First-principles data

r²SCAN run on tetragonal Na2MgMoO5 in P4/nmm finished: Qox (first step, Mg extraction) = 218 mAh/g, Mg capacity of the first reduction step = 327 mAh/g